crystal, space group, functional, harmonic mean of the directional hole effective masses [m₀], formation energy referenced to the C2/m phases of Ge3SiO8 and Sn3SiO8 [meV per atom]
Sn2GeSiO8, P-1, r2SCAN+D3(BJ), 1.448, 14.07